First-principles data

## As2CaCd in P2_1/m, no. 11
r2SCAN+rVV10 results
magnetization M: 0.00 μ_B/atom

## CoNa2O2 in Pnma, no. 62
r2SCAN meta-GGA results
magnetization M: 0.00 μ_B/atom

## Fe2Mn3O8Si in Imm2, no. 44
r2SCAN+U results
magnetization M: 0.36 μ_B/atom

## LaSn in Cmcm, no. 63
DFT (PBE) results
magnetization M: 0.00 μ_B/atom

## LuPdSi in Pnma, no. 62
DFT (PBE) results
magnetization M: 0.00 μ_B/atom

## F4LiMo in P2/m, no. 10
r2SCAN+U results
magnetization M: 0.00 μ_B/atom

## CoSiW4 in I422, no. 97
r2SCAN meta-GGA results
magnetization M: 0.13 μ_B/atom

## BaIr3Sn4 in P4/mmm
r2SCAN meta-GGA results
magnetization M: 0.00 μ_B/atom